{"compound": "MgPb2SnTe3S", "space_group": "Pm", "method": "DFT (PBEsol)", "average volume per atom [Å3/atom]": 29.3}
{"compound": "rutile vanadium dioxide", "system": "-1.5% uniaxial deformation along [110]", "method": "DFT (r2SCAN)", "average lateral strain [%]": 0.228}
{"compound": "cerium(III) oxide", "space_group": "P-3m1, no. 164", "system": "under biaxial strain of -4.5% in the (11-20) plane, other dimensions fixed", "method": "DFT (PBEsol)", "magnetic moment per atom [μB/atom]": 0.39}
{"compound": "Ni3Pt", "space_group": "I4/mmm, no. 139", "system": "spin-polarized, FM", "experiment": "Ni0.75Pt0.25 (alloy): saturation moment per atom 0.44 μB", "method": "DFT (r2SCAN)", "magnetic moment per atom [μB/atom]": 0.68}